MACE-MPA-0 (machine-learned potential) gives the (010) surface plane of Ga2Zr (space group No. 65) (13.0 Å slab) a surface energy σ of 1.30 J m⁻².
PET-OMat-S (machine-learned potential) predicts that the (100) surface plane of NiPdGe2 (space group No. 31) (3.5 Å slab) has a surface energy σ of 0.92 J m⁻².
MACE-MPA-0 (machine-learned potential) predicts that the (010) surface plane of GeSiO4 (space group No. 65) (12.3 Å slab) has a surface energy σ of 0.96 J m⁻².
LDA predicts that the (110) surface plane of Nb (space group No. 229) (9.4 Å slab) (remark: doubtful: it includes the strain energy of another functional's geometry) has a surface energy σ of 2.39 J m⁻². In experiments on Nb (Im-3m), the mean surface energy is 2.1 J/m² (high temperature, printed temperature unit doubtful).